- Si DB (back bonds: 2 Si, 1 O) + F near the HfSiO4/Si(001) interface, 0.6 Å inside the Si from interface 2, where its bottom (001) surface meets HfSiO4: r2SCAN (remark: one site in one model; shallow levels aren't counted; a lower structure may be missing) single stable charge state over the full range of EF in the Si gap 0.00 e